crystal  case  theory  remark  Rh self-interstitial migration energy along [$\bar{1}$01] [eV]  Rh self-interstitial migration energy along [1$\bar{2}$1] [eV]
Rh self-diffusion along the coincidence interface of Rh(111) with Si-terminated 3C-SiC(111)  commensurate 4:3 interface supercell, rotated 30°, SiC strained 0.7%/0.7%  r2SCAN  this method missed its lab check; an idealized interface; may depend on the cell's width  1.22  1.22